- amorphous InGaZnO₄ quenched at 3 K/ps, Ga atom (neighbours O at 1.81, 1.82 and 1.86 Å; H at 1.61 Å; nearest metal Zn at 2.98 Å; 1.61 Å from the defect) at an O vacancy holding one H (charge +1; as H on metal; the missing O was bonded to 2 Ga and 1 Zn; nearest metals Ga at 1.7 Å, Zn at 1.8 Å, Ga at 2.1 Å, Zn at 3.6 Å and In at 3.6 Å): HSE06 ΔSCF on r2SCAN geometries (remark: not checked against measurements; a learned potential made the glass; includes a lasting rearrangement of the glass; without the cell's charged background, about 0.2 eV higher per unit of positive charge) Ga 2p core-level binding energy shift relative to the Ga average in the defect-free film -0.06 eV
- HfCuSiAs in P4/nmm, r2SCAN structure: HSE06 + Boltzmann transport with a constant mean free path (remark: the same calculation in r2SCAN missed its lab check; a component's sign depends on the scattering that is assumed; so anisotropic that a polycrystal's value can lie far from the mean) ordinary R_H (B ∥ a, B → 0, 295 K) -10.4 ×10⁻¹⁰ m³/C, normal Hall coefficient at 295 K in a weak magnetic field parallel to c (negative for n-type conduction) 0.174 ×10⁻¹⁰ m³/C, direction-averaged ordinary low-field Hall coefficient R_H at 295 K (negative for electrons) -6.90 ×10⁻¹⁰ m³/C
- TS3 for Si–O bond cleavage in Si(OH)F₂-OSiH₃ (SiO₂ cluster model) by aqueous NH₂O⁻, 3 further explicit waters, etchant at 1 mol/L, associative path; at this point: Si-O breaks: ωB97M-V/SMD//B3LYP-D4 Si(central)–O(leaving) Wiberg index 0.09, IAO charge on the central Si atom 1.92 e, IAO charge q(O) of the leaving atom -1.04 e
- gas-phase dissociative electron attachment e⁻ + Et2S → CH3CHSCH2CH3 + H⁻, parent molecule: diethyl sulfide: CCSD(T)//ωB97X-D3(BJ) (remark: not checked against measurements) thermochemical threshold E_th(0 K) 3.19 eV
- reaction CuF(OH)(g) + e⁻ → Cu(OH)⁻(g) + F(g): CCSD(T)//ωB97X-D3(BJ) (remark: not checked against measurements) thermochemical threshold E_th(0 K) 2.86 eV
- gaseous BCl2(OSiMe3), name: dichloro(trimethylsiloxy)borane: ωB97M-V//ωB97X-D3(BJ) (remark: not checked against measurements; the ion is at best metastable) negative-ion vertical detachment energy 1.41 eV
- one Fe atom on free-standing monolayer 1H-WSe2 with two neighbouring empty Se columns, at the transition state for passing through: r2SCAN+rVV10 E_def of the sheet 2.11 eV
- amorphous HfO₂ with 6.7 OH groups/nm², surface O atom (bonded to 2 H and Hf; donating an H bond to Cl, donating an H bond to O; 0.1 Å below the adsorbate-free surface's top heavy atom) beside reacted Si2Cl6 (split into Cl5Si2 (on O) and Cl (with no bond to the surface)), adsorption density 0.84 nm⁻²: PBEsol ΔSCF on r2SCAN+rVV10 geometries (remark: its lab check passed, but had no case like this; one small patch, and a learned potential made the glass; other products may be lower) O 1s XPS peak position on a binding-energy scale zeroed at the adsorbate-free surface's vacuum level and calibrated with one measured line 537.66 eV, O 1s binding energy shift relative to the substrate peak 3.15 eV